Simulation summary

Calculations on PdPt₃S₈ in P-3m1 with HSE06+D3(BJ) yield a computed band gap of 0.71 eV.

With DFT-HSE06, we obtain for GaAlPSb in Pmm2 (+1% isotropic strain within the (010) plane) a computed band gap of 0.82 eV.